First-principles data

r2SCAN meta-GGA predicts that an O atom (bonded to 1 In and 2 Zn; 3.92 Å from the defect) at an O vacancy holding two H (charge +2; as one H on metal and a hydroxyl; the missing O was bonded to 2 In and 1 Ga; nearest metals Ga at 1.7 Å, In at 2.0 Å, In at 2.3 Å, In at 3.6 Å and Zn at 4.6 Å) in low-density amorphous InGaZnO4 (4.75 g/cm³) (remark: such values missed their lab check; a learned potential made the glass) has a NQCC C_Q for ¹⁷O of 4.54 MHz and an asymmetry parameter η of the electric field gradient tensor of 0.71.